crystal & space group & system & functional & remark & ω$_{max}$(Γ) [cm-1] \\
\hline
ZnPbF$_{6}$ & R$\bar{3}$ & uniaxial [1$\bar{1}$00] strain of +1% & GGA-PBEsol & without LO-TO splitting & 523 \\
BaMgSi$_{3}$ & I$\bar{4}$m2 & - & GGA-PBEsol & without LO-TO splitting & 333 \\